## conversion of MoBr2* and H* into MoBr* and HBr* over the silicon-terminated (10-11) facet of hexagonal MoSi2
harmonic transition-state theory on rev-vdW-DF2 results
remark: this method missed its lab check on barriers
log10(k_f/s⁻¹) at 200 °C, per site at unit coverages: -0.3
log10(k_f/s⁻¹) at 300 °C, per site at unit coverages: 2.1
log10(k_f/s⁻¹) at 400 °C, per site at unit coverages: 3.8
300 °C reverse rate constant per site at unit coverages, log10(k/s⁻¹): 11.9